{"compound": "trigonal Pr₂O₂Se(011̄1)/tetragonal SnO₂(100) junction", "method": "r2SCAN+rVV10 with HSE06 band edges", "remark": "4f levels left out", "valence band lineup (Pr₂O₂Se measured from SnO₂) [eV]": 2.99, "conduction band lineup (Pr₂O₂Se measured from SnO₂) [eV]": 3.14}
{"compound": "cubic NbRuSb(100) with a cubic HfN(100) overlayer", "method": "r2SCAN+rVV10", "shortest interatomic distance across the interface [Å]": 2.10, "interfacial dipole [eV]": -1.54}
{"compound": "tetragonal AlGaAs₂(112) [zincblende (110)] with a monoclinic La₂Si₂O₇(011) overlayer", "method": "r2SCAN+rVV10", "work of separation (WoS) [J m-2]": 0.822, "shortest interatomic distance across the interface [Å]": 1.80, "interfacial dipole [eV]": -1.16}
{"compound": "rhombohedral KNdTe₂(101̄1) with a cubic VN(100) overlayer", "method": "r2SCAN+rVV10 with HSE06 band edges", "remark": "this method failed a lab check: a barrier's change between two metals on one substrate; 4f levels left out", "n-type Schottky barrier height [eV]": 0.162, "p-type Schottky barrier height [eV]": 1.43}
{"compound": "cubic ZnTe(110)/orthorhombic Mg₂PN₃(100) junction", "method": "r2SCAN+rVV10 with HSE06 band edges", "valence band lineup (ZnTe measured from Mg₂PN₃) [eV]": 0.0303, "conduction band lineup (ZnTe measured from Mg₂PN₃) [eV]": -3.09}
{"compound": "P63cm GdInO3(10-10) on Fm-3m ScN(100)", "method": "r2SCAN+rVV10", "work of separation (WoS) [J m-2]": 1.13, "shortest interatomic distance across the interface [Å]": 2.20, "interfacial dipole [eV]": -0.190}
{"compound": "tetragonal ScPO₄(110) with a hexagonal Mg(101̄1) overlayer, fit 2", "method": "r2SCAN+rVV10 with HSE06 band edges", "remark": "this method failed a lab check: a barrier's change between two metals on one substrate", "n-type Schottky barrier height [eV]": 1.33, "p-type Schottky barrier height [eV]": 5.38}
{"compound": "orthorhombic ZnSiN₂(010)/cubic Ar(100) junction", "method": "r2SCAN+rVV10 with HSE06 band edges", "valence band lineup (ZnSiN₂ measured from Ar) [eV]": 4.22, "conduction band lineup (ZnSiN₂ measured from Ar) [eV]": -1.32}